Simulation summary

Ni at the Σ3 (112)[1-10] symmetric tilt grain boundary in fcc Al, substituting on the most compressed Al site, one solute atom per 0.78 nm²; r2SCAN (remark: this method missed its lab check; may depend on the cell's size); E_seg vs. substitutional solute in bulk Al (E_seg < 0: segregation favored) -0.41 eV